1. LaPt2Ga [P63/mmc]: DFT-PBEsol volume per atom 20.1 Å³/atom